Calculated properties

Crystal	Symmetry	Functional	C11 [GPa]	C12 [GPa]	C13 [GPa]	C22 [GPa]	C23 [GPa]	C33 [GPa]
SrCaGe4	Immm	r2SCAN meta-GGA	121	37.8	22.2	84.7	23.1	75.8